First-principles data

compound; symmetry; system; method; strain-induced change in total energy [meV/atom]; half-trace of the in-plane stress tensor (compression negative) [GPa]
La2TaNbO8; C2; -1.5% biaxial strain in the (100) plane; GGA-PBEsol; 4.363; -3.349
monoclinic KNaPt₄Se₃S₃; Cm, monoclinic; (001)-plane biaxial strain: +0.8%; PET-OMAD-S+D3(BJ) (machine-learned potential); 0.749; 0.715